Calculated properties

compound	symmetry	case	theory	remark	result
monoclinic hafnium oxide	#14	Sr-W pair (Sr_Hf–W_Hf), charge state -2, total spin 1, approximate point group C1	HSE	-	net spin magnetization summed over all Hf sites 0.07 electrons; net spin magnetization summed over all O sites 0.44 electrons; net spin magnetization summed over all Sr sites 0.00 electrons; net spin magnetization summed over all W sites 1.49 electrons
hafnon (hafnium silicate)	-	Sn substitutional on Hf, q = -1, S = 1/2, near-D2d symmetry	HSE	this charge is never the stable one	net spin magnetization summed over all Hf sites 0.01 electrons; net spin magnetization summed over all O sites 0.51 electrons; net spin magnetization summed over all Si sites 0.03 electrons; net spin magnetization summed over all Sn sites 0.45 electrons
beta-Si3N4	P63/m	Hf on Si's site next to O on N's site, charge 0, spin 1/2, on the N site with 3 Si at a mean 1.73 Å, about Cs symmetry	HSE	this charge is never the stable one	net spin magnetization summed over all Hf sites 0.47 electrons; net spin magnetization summed over all N sites 0.26 electrons; net spin magnetization summed over all O sites 0.03 electrons; net spin magnetization summed over all Si sites 0.24 electrons
ordered Hf₀.₅Zr₀.₅O₂	#7	La-Sc pair (La_Zr–Sc_Hf), polar orthorhombic, layer-by-layer Hf/Zr ordering on (001), defect charge -1, total spin 1/2, defect point group ≈ C1	HSE	this charge is never the stable one	net spin magnetization summed over all Hf sites 0.01 electrons; net spin magnetization summed over all La sites 0.03 electrons; net spin magnetization summed over all O sites 0.99 electrons; net spin magnetization summed over all Sc sites -0.01 electrons; net spin magnetization summed over all Zr sites -0.02 electrons
cubic yttrium oxide	#206	Hf-vacancy pair (Hf_Y–V_Y), defect charge -1, S = 1/2, Y positions (6 × O, d_avg = 2.28 Å) and (6 × O, d_avg = 2.28 Å), ~C1 point symmetry	PBEsol on HSE06 geometries	this charge is never the stable one	net spin magnetization summed over all Hf sites 0.00 electrons; net spin magnetization summed over all O sites 1.02 electrons; net spin magnetization summed over all Y sites -0.02 electrons